transition-state theory on rev-vdW-DF2//r2SCAN+rVV10 (no better than guessing on published processes) run on amorphous MoO3 with 4.1 OH per nm² (a model of molybdenum's native oxide) versus amorphous SiO2 with 4.1 OH per nm², initial uptake of bis(acetylacetonato)dicarbonylruthenium with no inhibitor, precursor at 10 Pa (remark: this method missed its lab check on sticking probabilities; first steps on ideal surfaces, not a film's selectivity; one patch of a glass that a learned potential made; the limits are for a further step that takes 1 s or no time; the slab has a lower form; this approach missed its lab check on selectivity; uptake on SiO2 is rough; uptake on oxidised Mo is rough) finished: lower limit of log10 of the uptake rate on oxidised Mo over that on SiO2 (150 °C) = 0.2, upper limit of log10 of the uptake rate on oxidised Mo over that on SiO2 (150 °C) = 6.1